When the Al–Cr pair (neutral atoms, isolated) (lowest-energy electronic solution found, vs. two non-interacting atoms) is calculated with scalar-relativistic CCSD(T) (remark: not checked against measurements; less sure, as one determinant describes the pair poorly), the interaction energy (0.9 Å apart) is 104.0 eV, the interaction energy (1.2 Å apart) is 26.52 eV, the interaction energy (1.3 Å apart) is 17.67 eV and the interaction energy (1.4 Å apart) is 11.87 eV.

We ran scalar-relativistic MP2 on the P–Tc pair (neutral atoms, isolated) (lowest-energy electronic solution found, vs. two non-interacting atoms) (remark: not checked against measurements) and found that its interaction energy (1.1 Å apart) is 62.61 eV, its interaction energy (1.2 Å apart) is 38.13 eV, its interaction energy (1.3 Å apart) is 23.08 eV, its interaction energy (1.4 Å apart) is 13.01 eV, its interaction energy (1.5 Å apart) is 6.282 eV and its interaction energy (1.6 Å apart) is 2.008 eV.

When the Sr–Ag pair (neutral atoms, isolated) (lowest-energy electronic solution found, vs. two non-interacting atoms) is calculated with scalar-relativistic Hartree-Fock (remark: not checked against measurements), the interaction energy (0.7 Å apart) is 897.7 eV, the interaction energy (0.8 Å apart) is 545.6 eV, the interaction energy (0.9 Å apart) is 330.6 eV, the interaction energy (1 Å apart) is 204.9 eV, the interaction energy (1.1 Å apart) is 130.7 eV and the interaction energy (1.2 Å apart) is 85.62 eV.

When an isolated pair of neutral Mg and Pd atoms (lowest electronic state found, relative to the separate atoms) is calculated with scalar-relativistic Hartree-Fock (remark: not checked against measurements), the interaction energy (0.2 Å apart) is 10071.1 eV, the interaction energy (0.25 Å apart) is 6178.4 eV, the interaction energy (0.3 Å apart) is 4050.6 eV, the interaction energy (0.35 Å apart) is 2814.5 eV, the interaction energy (0.4 Å apart) is 2024.0 eV and the interaction energy (0.45 Å apart) is 1459.6 eV.

We ran scalar-relativistic PBE0 on the Rh–Os pair (neutral atoms, isolated) (lowest-energy electronic solution found, vs. two non-interacting atoms) (remark: not checked against measurements) and found that its interaction energy (0.4 Å apart) is 7710.4 eV, its interaction energy (0.45 Å apart) is 5337.9 eV, its interaction energy (0.5 Å apart) is 3777.2 eV, its interaction energy (0.6 Å apart) is 2040.4 eV, its interaction energy (0.7 Å apart) is 1168.0 eV and its interaction energy (0.8 Å apart) is 678.4 eV.

When the Cl–Ca pair (neutral atoms, isolated) (lowest-energy electronic solution found, vs. two non-interacting atoms) is calculated with scalar-relativistic MP2 (remark: not checked against measurements), the interaction energy (0.45 Å apart) is 1049.6 eV, the interaction energy (0.6 Å apart) is 485.1 eV, the interaction energy (0.7 Å apart) is 317.0 eV, the interaction energy (0.8 Å apart) is 206.1 eV, the interaction energy (0.9 Å apart) is 131.4 eV and the interaction energy (1 Å apart) is 84.95 eV.

When the Cl–Lu pair (neutral atoms, isolated) (lowest-energy electronic solution found, vs. two non-interacting atoms) is calculated with scalar-relativistic CCSD(T) (remark: not checked against measurements), the interaction energy (0.45 Å apart) is 2311.6 eV, the interaction energy (0.5 Å apart) is 1651.6 eV, the interaction energy (0.6 Å apart) is 894.3 eV, the interaction energy (0.7 Å apart) is 525.4 eV, the interaction energy (0.8 Å apart) is 324.1 eV and the interaction energy (0.9 Å apart) is 202.6 eV.

We ran scalar-relativistic LDA on an isolated pair of neutral V and Re atoms (lowest electronic state found, relative to the separate atoms) (remark: not checked against measurements) and found that its interaction energy (0.3 Å apart) is 9582.0 eV, its interaction energy (0.35 Å apart) is 6386.7 eV, its interaction energy (0.4 Å apart) is 4348.4 eV, its interaction energy (0.45 Å apart) is 3031.0 eV, its interaction energy (0.5 Å apart) is 2169.5 eV and its interaction energy (0.6 Å apart) is 1177.9 eV.

When the Zr–Tl pair (neutral atoms, isolated) (lowest-energy electronic solution found, vs. two non-interacting atoms) is calculated with scalar-relativistic ωB97M-V (remark: not checked against measurements), the interaction energy (0.8 Å apart) is 725.0 eV, the interaction energy (0.9 Å apart) is 443.8 eV and the interaction energy (1 Å apart) is 279.4 eV.

We ran scalar-relativistic MP2 on the Ne–Ti pair (neutral atoms, isolated) (lowest-energy electronic solution found, vs. two non-interacting atoms) (remark: not checked against measurements) and found that its interaction energy (0.125 Å apart) is 10903.8 eV, its interaction energy (0.15 Å apart) is 7948.6 eV, its interaction energy (0.2 Å apart) is 4571.8 eV, its interaction energy (0.25 Å apart) is 2849.2 eV, its interaction energy (0.3 Å apart) is 1905.0 eV and its interaction energy (0.35 Å apart) is 1349.4 eV.

We ran scalar-relativistic PBE0 on an isolated pair of neutral He and Li atoms (lowest electronic state found, relative to the separate atoms) (remark: not checked against measurements) and found that its interaction energy (0.05 Å apart) is 1367.4 eV, its interaction energy (0.07 Å apart) is 891.5 eV, its interaction energy (0.1 Å apart) is 548.8 eV, its interaction energy (0.125 Å apart) is 398.1 eV, its interaction energy (0.15 Å apart) is 303.4 eV and its interaction energy (0.2 Å apart) is 195.5 eV.

We ran scalar-relativistic ωB97M-V on the H–Ir pair (neutral atoms, isolated) (lowest-energy electronic solution found, vs. two non-interacting atoms) (remark: not checked against measurements; lacks spin-orbit coupling, which matters here) and found that its interaction energy (0.45 Å apart) is 180.0 eV, its interaction energy (0.5 Å apart) is 131.1 eV, its interaction energy (0.6 Å apart) is 71.29 eV, its interaction energy (0.7 Å apart) is 39.42 eV, its interaction energy (0.8 Å apart) is 21.55 eV and its interaction energy (0.9 Å apart) is 11.13 eV.

We ran scalar-relativistic ωB97M-V on the Si–Ga pair (neutral atoms, isolated) (lowest-energy electronic solution found, vs. two non-interacting atoms) (remark: not checked against measurements) and found that its interaction energy (1.8 Å apart) is 0.646 eV, its interaction energy (2 Å apart) is -1.278 eV and its interaction energy (2.2 Å apart) is -2.071 eV.

When the Al–Ru pair (neutral atoms, isolated) (lowest-energy electronic solution found, vs. two non-interacting atoms) is calculated with scalar-relativistic CCSD(T) (remark: not checked against measurements; less sure, as one determinant describes the pair poorly), the interaction energy (0.7 Å apart) is 376.9 eV.

When the S–Hg pair (neutral atoms, isolated) (lowest-energy electronic solution found, vs. two non-interacting atoms) is calculated with scalar-relativistic ωB97M-V (remark: not checked against measurements), the interaction energy (0.7 Å apart) is 613.4 eV, the interaction energy (0.8 Å apart) is 370.5 eV, the interaction energy (0.9 Å apart) is 225.9 eV, the interaction energy (1 Å apart) is 140.5 eV, the interaction energy (1.1 Å apart) is 89.13 eV and the interaction energy (1.2 Å apart) is 57.26 eV.

We ran scalar-relativistic LDA on the Pd–W pair (neutral atoms, isolated) (lowest-energy electronic solution found, vs. two non-interacting atoms) (remark: not checked against measurements; lacks spin-orbit coupling, which matters here) and found that its interaction energy (1.8 Å apart) is 0.337 eV, its interaction energy (2 Å apart) is -2.673 eV and its interaction energy (2.2 Å apart) is -3.459 eV.